First-principles data

formula	space group	system	theory	remark	result
amorphous InGaZnO4	-	O atom (bonded to 2 In and 2 Ga; 3.73 Å from the defect) at an O vacancy (charge 0; the missing O was bonded to 3 In and 1 Ga; nearest metals In at 1.7 Å, In at 2.2 Å, Ga at 2.2 Å, In at 2.3 Å and Ga at 3.5 Å)	HSE06 on r²SCAN geometries	such values missed their lab check; a learned potential made the glass; it may ionize in a larger cell	NQCC C_Q for ¹⁷O -1.81 MHz
Σ73 (11 -3 4)[11-2] symmetric tilt grain boundary in bcc Mo	-	-	r²SCAN + Landauer transport	this method missed its lab check; may not be converged	resistance-area product 1.01 fΩ m²; mean reflection coefficient for electrons 55.3 %; Landauer conductance per unit area 0.5452 ×10¹⁵ S/m²
CH3N(CH3)CH2C(CH3)O adsorbed on the Ni/Si termination of NiSi(111)	-	-	r²SCAN+rVV10//rev-vdW-DF2	the same calculation in rev-vdW-DF2 missed its lab check on binding energies	Gibbs adsorption energy within the harmonic approximation at 200 °C and 10 Pa -1.47 eV; Gibbs adsorption energy within the harmonic approximation at 300 °C and 10 Pa -1.13 eV; Gibbs adsorption energy within the harmonic approximation at 400 °C and 10 Pa -0.80 eV
gas-phase dissociative electron attachment e⁻ + SnH2(NMe2)2 → SnH2(NMe2)⁻ + NMe2	-	-	PBE0-D3(BJ)//ωB97X-D3(BJ)	not checked against measurements	thermodynamic threshold energy at 0 K 0.51 eV
dipolar dissociation (DD) channel e⁻ + GeH2I2 → I⁻ + [GeH2I]⁺ + e⁻ (gas phase)	-	-	r²SCAN-D4//ωB97X-D3(BJ)	not checked against measurements	thermodynamic threshold energy at 0 K 7.44 eV
O vacancy holding two H in amorphous Ga-Zn oxide (Ga:Zn = 1:2)	-	mean over sites	HISS + transition-state theory with r²SCAN prefactors	a learned potential made the glass; not checked against measurements	log10 of the hop rate (s⁻¹) for the lowest-barrier H jump between metal atoms, charge state 0, 100 °C 4.0; log10 of the hop rate (s⁻¹) for the lowest-barrier H jump between metal atoms, charge state 0, 250 °C 6.7; log10 of the hop rate (s⁻¹) for the lowest-barrier H jump between metal atoms, charge state 0, 400 °C 8.2
β-silicon carbide	-	point defect Gd_C, charge +3, Gd relaxed off the site, no free-carrier scattering	r²SCAN + T-matrix and Boltzmann transport	this method missed its lab check on dopants that give free carriers; the defect's scattering is probably a little low; may not be converged in the phonon mesh; rough, as it's largely extrapolated to long waves	κph (T = 300 K, n_def = 1 × 10²¹ cm⁻³) 34.9 W/m-K
Ge–O bond cleavage in Ge(OH)3-OSi(OH)3 (a cluster model of SiGe oxide) by H3PO4 in aqueous solution	-	3 further explicit waters, etchant at 1 mol/L, associative path	PBE0-D3(BJ)/SMD//B3LYP-D4	this method missed its lab check	free energy of the pre-reaction complex with respect to the isolated reactants at 25 °C -8.5 kJ mol⁻¹; activation free energy from the separated reactants to the first transition state (Ge–O bond formation) at 25 °C 28.9 kJ mol⁻¹; ΔG of the first intermediate (adduct) vs. separated reactants at 25 °C 14.6 kJ mol⁻¹; relative Gibbs energy of TS2 (hydrogen transfer, 25 °C, separated reactants as zero) 33.0 kJ mol⁻¹; Gibbs free energy of the second intermediate (adduct) relative to the separated reactants at 25 °C 34.1 kJ mol⁻¹; Gibbs free energy change from the isolated reactants to transition state 3 (germanium–oxygen bond scission) at 25 °C 37.1 kJ mol⁻¹
cyclo[CH(SiCl2)CHCHCHCH] adsorbed on Sc/Si-terminated ScSi(010) (axes c < a < b)	-	-	rev-vdW-DF2	the program warned about an electronic state	sum of net atomic Bader charges over the adsorbate -1.03 e; adsorption-induced work function shift Δφ for a surface area of 1.16 nm² per adsorbate 0.74 eV; upper end of the adsorbate's harmonic vibrational spectrum 3119 1/cm
B-segregated Cu(111)/Ru(0001) coincidence interface	-	most stable site, one solute atom per 0.72 nm², matched at 13:12 surface cells, rotated by 16.1°, Ru strained by -2.7% and -2.7%	r2SCAN	an idealized interface, with no sites tried inside the Ru	shortest B–Cu interatomic distance involving the solute 1.97 Å; shortest B–Ru interatomic distance involving the solute 2.02 Å; Bader partial charge of the B impurity atom -0.11 e; B solute Voronoi volume 8.6 Å^3
rutile SnO2(110) fluorinated to a coverage of 9.3 F atoms/nm²	-	reaction Sn* + 4 F* + 3 H2(g) → Sn vacancy + SnH3F(g) + 3 HF(g) at a top Sn atom (originally bonded to 5 O and 1 F), 1.29 nm² cell	ωB97M-V//r²SCAN+rVV10	r2SCAN+rVV10 missed its lab check on which materials etch; sensitive to the slab's thickness	energy change of the overall reaction per etched atom 6.71 eV
model 4 of the polar SiO2/4H-SiC interfaces	-	Si atom (bonded to 3 O at 1.61 to 1.67 Å and 1 C at 1.85 Å; 0.9 Å into the amorphous SiO2 from the interface at the C face (000-1) of 4H-SiC) in a stack	HSE06	one small model of the interface	ground-state intrinsic atomic orbital charge q_IAO of Si 1.64 e
α-gallium oxide	-	point defect Fe_i, with the pure elements as reservoirs	HSE06	a lower state may be missing; a hybrid suits this metal reservoir poorly; not checked against measurements	ΔHf (EF = E_VBM + Eg/2) 0.38 eV; equilibrium charge state for a mid-gap Fermi level 2 e; formation energy at the VBM for charge state +4 -7.21 eV; formation energy at the VBM for charge state +3 -6.32 eV; formation energy at the VBM for charge state +2 -4.25 eV; formation energy at the VBM for charge state +1 0.21 eV
AlN(0001) with three NH2 and one NH3 per four surface Al atoms	-	reaction N-H* + HfCp2Me2 → N-Hf(C5H5)2Me* + CH4 (HfCp2Me2 = bis(cyclopentadienyl)dimethylhafnium), 1.00 nm² cell, gas at 10 Pa	transition-state theory on HSE06-D3(BJ)//r²SCAN+rVV10	r2SCAN+rVV10 missed its lab check on sticking probabilities; a higher saddle may lie on the way; an approximate top, which may be no true saddle; the polar slab has an unscreened field; the saddle may be that of another motion; with estimated vibrations	log10 of the net turnover frequency in s⁻¹ at 150 °C, neglecting competing reactions -21.3; log10 of the net turnover frequency in s⁻¹ at 250 °C, neglecting competing reactions -17.6; log10 of the net turnover frequency in s⁻¹ at 350 °C, neglecting competing reactions -14.9; log10 of the net turnover frequency in s⁻¹ at 450 °C, neglecting competing reactions -13.0
gas-phase reaction SiH2F2 → SiF2 + H2	-	-	transition-state theory on r²SCAN-D4//PBE0-D3(BJ) with Lindemann falloff	the same calculation in ωB97M-V missed its lab check on main-group rates	log10 k(T, p) in s⁻¹ for T = 300 °C, p = 100 Pa, bath gas N2 -17.4
gaseous CoCl2(NH2)⁻	-	quartet, anion of: amidodichlorocobalt	ωB97X-D3(BJ)	-	ZPE 0.701 eV; lowest vibrational frequency in the harmonic approximation 69 1/cm; ω_max (harmonic) 3661 1/cm
clean (110)-oriented GaAs surface	-	reaction P (adatom) + As (top layer) → P (top layer) + As (adatom) (an adatom's exchange into the top layer), 1.35 nm² cell	RPBE//r²SCAN+rVV10	not checked against measurements; a lower path may exist	activation barrier 0.67 eV; reverse activation energy 0.87 eV
gas-phase silylation reaction SiH3N(CH3)2 + SiH4 → CH3N(CH3)SiH2SiH3 + H2	-	-	CCSD(T)//ωB97X-D3(BJ)	not checked against measurements	activation enthalpy at 298 K relative to the separated reactants on the singlet surface 238.9 kJ mol⁻¹
initially bare W(110), after adsorbing 7.1 Cl per nm²	-	removal of one surface atom as W(g), 0.85 nm² cell	r²SCAN+rVV10	not checked against measurements; an upper bound	E_rem, lowest value among the sites found, any ligands sourced from the surface 9.02 eV
an isolated pair of neutral Ca and Co atoms	-	lowest electronic state found	scalar-relativistic r²SCAN	-	energy gap between the two lowest electronic configurations found at 1.8 Å 0.61 eV; energy gap between the two lowest electronic configurations found at 2 Å 0.87 eV
gaseous Fe(CO)4(OH2)	-	name: aquatetracarbonyliron	B2GP-PLYP-D3(BJ)//ωB97X-D3(BJ)	not checked against measurements; the double hybrid and the other functionals disagree; spin-contaminated	vertical electron affinity -1.42 eV; adiabatic EA (anion relaxes to weakly associated fragments) 0.82 eV
K3Au5Pb	Imma	r2SCAN structure, axes a < c < b	PBEsol + Boltzmann transport with a constant mean free path	the same calculation in r2SCAN missed its lab check; a component's sign depends on the scattering that is assumed; so anisotropic that a polycrystal's value can lie far from the mean	ordinary Hall effect (OHE) coefficient in a weak a-axis magnetic field at 295 K (negative for electrons) -49.9 ×10⁻¹⁰ m³/C; ordinary low-field Hall coefficient RH for B ∥ b at 295 K (negative for electrons) -8.59 ×10⁻¹⁰ m³/C; 295 K low-field ordinary Hall coefficient (B along c, electrons negative, holes positive) -32.3 ×10⁻¹⁰ m³/C; ordinary Hall coefficient R0 in the weak-field limit at 295 K, averaged over directions (negative for electron-like carriers) -30.3 ×10⁻¹⁰ m³/C
a-SiO2 with an OH site density of 4.1 sites/nm²	-	reaction acetone → C3H6O* (in which the surface's O-Si bond parts), 1.45 nm² cell	ωB97M-V//r²SCAN+rVV10	not checked against measurements; one patch of a glass that a learned potential made; the slab has a lower form	reaction energy from the separated reactants to the adsorbed products -1.32 eV
Si(100)-(2×1), with one F on each dimer atom	-	etch step (*Si)2(*SiF)SiF + HF(g) → (*Si)(*SiF)SiF2 + *SiH (HF breaking the Si-Si back bond; doped with P; P in place of a subsurface Si, two bonds from the site), 1.18 nm² cell	r²SCAN+rVV10	a state is metallic, and so sensitive to the k-mesh	Si-F distance at the transition state (a bond that the reaction forms) 1.89 Å; Si-H distance at the transition state (a bond that the reaction forms) 1.89 Å; scissile F–H bond length in the transition structure 1.09 Å; TS bond distance of the Si–Si bond cleaved in the reaction 2.72 Å; lower limit of the transition-state imaginary vibrational frequency 622 1/cm